Computed values

[r2SCAN] monoclinic Pd₄GaBi₅ (space group C2/m): ⟨V_Bader⟩(Pd) = 19.1 Å3, ⟨V_Bader⟩(Ga) = 13.9 Å3, ⟨V_Bader⟩(Bi) = 29.8 Å3